First-principles data

Within r2SCAN meta-GGA, a neutral Cd-on-Zr antisite (CdZr) in ZrCd intermetallic (P4/nmm, No. 129) (Cd-rich case, periodic cell with 36 atoms) is found to have a formation energy E<sub>f</sub> of 0.05 eV.
A neutral Ag-on-In antisite (AgIn) in YScAgIn intermetallic (F-43m, No. 216) (32-atom supercell, referenced to the pure elements) was studied in vdW-DF3-opt1 (remark: doubtful: it includes the strain energy of another functional's geometry), where its formation energy E<sub>f</sub> equals 0.61 eV.
Within DFT (PBEsol), neutral interstitial Al (Al<sub>i</sub>) in In<sub>2</sub>AlP<sub>3</sub> (indium aluminum phosphide) (C222, No. 21) (24-atom supercell, referenced to the pure elements) is found to have a formation energy E<sub>f</sub> of 3.25 eV.
Within r2SCAN meta-GGA, neutral interstitial O (O<sub>i</sub>) in KAgCO<sub>3</sub> (Pcca, No. 54) (24-atom supercell, referenced to the pure elements) is found to have a formation energy E<sub>f</sub> of 1.75 eV.